Relaxed structures from a DFT study of these cases:
- Rh in place of one Pd atom in the top plane of the Pd(100) surface
- Rh in place of one Pd atom 1.9 Å below the Pd(100) surface
- Rh in place of one Pd atom 3.9 Å below the Pd(100) surface

They can include metastable forms, forms that only their symmetry keeps from distorting, and reference structures, such as a clean host or a free molecule. Many lattices were held, and may come from another functional. Learned potentials proposed many of the starting structures, and made any amorphous part.

A slab (47 Pd and 1 Rh atoms), relaxed in rev-vdW-DF2 with the first 16 atoms held:
48
Lattice="7.8173 0 0 0 7.8173 0 0 0 23.3" pbc="T T F"
Pd 0 0 5.5
Pd 3.909 0 5.5
Pd 1.954 1.954 5.5
Pd 5.863 1.954 5.5
Pd 0 3.909 5.5
Pd 3.909 3.909 5.5
Pd 1.954 5.863 5.5
Pd 5.863 5.863 5.5
Pd 1.954 0 7.454
Pd 5.863 0 7.454
Pd 0 1.954 7.454
Pd 3.909 1.954 7.454
Pd 1.954 3.909 7.454
Pd 5.863 3.909 7.454
Pd 0 5.863 7.454
Pd 3.909 5.863 7.454
Pd 3.91 0 9.403
Pd 7.815 0 9.403
Pd 1.954 1.956 9.402
Pd 5.863 1.954 9.402
Pd 0 3.909 9.402
Pd 3.908 3.908 9.402
Pd 1.954 5.861 9.402
Pd 5.863 5.863 9.402
Pd 1.954 0 11.344
Pd 5.862 0 11.374
Pd 3.915 1.961 11.355
Pd 7.809 1.961 11.355
Pd 1.954 3.909 11.372
Pd 5.862 3.908 11.367
Pd 3.915 5.856 11.355
Pd 7.809 5.856 11.355
Pd 3.914 0 13.293
Pd 7.81 0 13.294
Pd 1.953 1.961 13.291
Pd 5.862 1.961 13.335
Pd 3.914 3.909 13.332
Pd 7.81 3.909 13.332
Pd 1.953 5.857 13.291
Pd 5.862 5.857 13.335
Rh 1.954 0 15.083
Pd 5.862 0 15.252
Pd 0.043 1.911 15.254
Pd 3.864 1.912 15.254
Pd 1.953 3.909 15.25
Pd 5.863 3.909 15.258
Pd 0.043 5.906 15.255
Pd 3.864 5.906 15.254

A slab (47 Pd and 1 Rh atoms), relaxed in rev-vdW-DF2 with the first 16 atoms held:
48
Lattice="7.8173 0 0 0 7.8173 0 0 0 23.3" pbc="T T F"
Pd 0 0 5.5
Pd 3.909 0 5.5
Pd 1.954 1.954 5.5
Pd 5.863 1.954 5.5
Pd 0 3.909 5.5
Pd 3.909 3.909 5.5
Pd 1.954 5.863 5.5
Pd 5.863 5.863 5.5
Pd 1.954 0 7.454
Pd 5.863 0 7.454
Pd 0 1.954 7.454
Pd 3.909 1.954 7.454
Pd 1.954 3.909 7.454
Pd 5.863 3.909 7.454
Pd 0 5.863 7.454
Pd 3.909 5.863 7.454
Pd 0 0 9.396
Pd 3.909 0 9.411
Pd 1.953 1.953 9.402
Pd 5.865 1.953 9.402
Pd 0 3.909 9.411
Pd 3.909 3.909 9.403
Pd 1.953 5.865 9.402
Pd 5.865 5.865 9.402
Pd 1.94 0.001 11.369
Pd 5.878 0.001 11.369
Pd 0 1.941 11.369
Pd 3.909 1.951 11.352
Pd 1.951 3.909 11.352
Pd 5.867 3.909 11.353
Pd 0.001 5.878 11.369
Pd 3.909 5.868 11.353
Rh 0 0.001 13.301
Pd 3.909 0.001 13.304
Pd 1.949 1.95 13.299
Pd 5.868 1.95 13.299
Pd 0 3.909 13.304
Pd 3.908 3.909 13.29
Pd 1.949 5.869 13.299
Pd 5.868 5.868 13.299
Pd 1.934 0 15.217
Pd 5.882 0.001 15.217
Pd 0 1.935 15.217
Pd 3.908 1.957 15.227
Pd 1.956 3.909 15.227
Pd 5.86 3.909 15.226
Pd -0.001 5.884 15.216
Pd 3.908 5.86 15.226

A slab (47 Pd and 1 Rh atoms), relaxed in rev-vdW-DF2 with the first 16 atoms held:
48
Lattice="7.8173 0 0 0 7.8173 0 0 0 23.3" pbc="T T F"
Pd 0 0 5.5
Pd 3.909 0 5.5
Pd 1.954 1.954 5.5
Pd 5.863 1.954 5.5
Pd 0 3.909 5.5
Pd 3.909 3.909 5.5
Pd 1.954 5.863 5.5
Pd 5.863 5.863 5.5
Pd 1.954 0 7.454
Pd 5.863 0 7.454
Pd 0 1.954 7.454
Pd 3.909 1.954 7.454
Pd 1.954 3.909 7.454
Pd 5.863 3.909 7.454
Pd 0 5.863 7.454
Pd 3.909 5.863 7.454
Pd 0.012 0 9.407
Pd 3.897 0 9.407
Pd 1.954 1.943 9.406
Pd 5.863 1.953 9.401
Pd 0.002 3.909 9.402
Pd 3.907 3.909 9.401
Pd 1.955 5.875 9.406
Pd 5.863 5.865 9.401
Pd 5.863 0 11.349
Pd 0.016 1.939 11.35
Pd 3.893 1.939 11.35
Pd 1.955 3.909 11.349
Pd 5.863 3.909 11.348
Pd 0.016 5.878 11.35
Pd 3.893 5.878 11.35
Rh 1.954 0 11.358
Pd 0.01 0 13.289
Pd 3.899 0 13.289
Pd 1.955 1.945 13.289
Pd 5.863 1.954 13.291
Pd 0 3.908 13.292
Pd 3.909 3.908 13.292
Pd 1.954 5.873 13.289
Pd 5.863 5.863 13.29
Pd 1.954 0 15.241
Pd 5.863 0 15.21
Pd 0.001 1.953 15.227
Pd 3.908 1.953 15.227
Pd 1.955 3.909 15.211
Pd 5.863 3.908 15.225
Pd 0.001 5.863 15.227
Pd 3.908 5.863 15.227
